DFT results

Task: estimate the PET-OMat-S (machine-learned potential) result for pyrophanite (TiMnO$_{3}$) (R$\bar{3}$) (-1.5% (0001) biaxial strain).
Answer: strain-induced change in total energy 5.545 meV atom⁻¹ and average in-plane normal stress (+ tensile, − compressive) -5.327 GPa